Calculated properties

With LDA, we obtain for Hf<sub>0.5</sub>Zr<sub>0.5</sub>O<sub>2</sub> in the polar orthorhombic Pca2_1 structure with La replacing 6.25% and Sc replacing 6.25% of the cations, charge-balanced by vacancies on 3.12% of the O sites (stress-free, Hf<sub>14</sub>Zr<sub>14</sub>La<sub>2</sub>Sc<sub>2</sub>O<sub>62</sub> SQS supercell, one configuration) (remark: not checked against measurements; the polar phase is strongly distorted) an arithmetic mean of the Voigt and Reuss bulk moduli of 215 GPa and a Hill shear modulus, G<sub>H</sub> of 88 GPa.